First-principles data

We ran PET-OMat-S (machine-learned potential) on a (10-10)-oriented surface of Y3Ni2AuIn3 (P-62m, No. 189) (film thickness 6.5 Å) and found that its surface energy is 1.16 J/m2. When the (110) surface of Ca2AuN (Cmcm) (10.3 Å film) is calculated with r2SCAN, the ionization energy is 2.51 eV. When a (10-11)-oriented surface of Nb7Ir6 (R-3m, No. 166) (film thickness 4.5 Å) is calculated with HSE06, the density of states within about 0.2 eV of the Fermi level is 0.912 states/eV per atom. We ran PET-OMat-S (machine-learned potential) on substitutional nitrogen on the sulfur site in MnS (Cmc2_1, No. 36) (on 1 of 16 sublattice sites) (remark: doubtful) and found that its substitution energy is 2.89 eV. We ran r2SCAN on the neutral zinc vacancy (next to 4 Te) in CdZn2STe2 (P3m1, No. 156) (relative to the pure elements, supercell of 24 atoms) (remark: doubtful) and found that its defect formation energy is 2.64 eV. When the (0001) surface of V4Mo3 (R-3m) (12.4 Å film) is calculated with PET-OMAD-S (machine-learned potential), the surface energy is 3.06 J/m2. We ran HSE06 on a (110)-oriented surface of TaVW4 (P4/mmm, No. 123) (film thickness 6.7 Å) and found that its density of states within about 0.2 eV of the Fermi level is 0.692 states/eV per atom. When substitutional chromium on the vanadium site in Cs2VF6 (Fm-3m, No. 225) (on 1 of 4 sublattice sites) is calculated with r²SCAN+rVV10 (remark: doubtful: the run may have ended in a false, metastable or unconverged electronic or spin state), the substitution energy is 0.61 eV.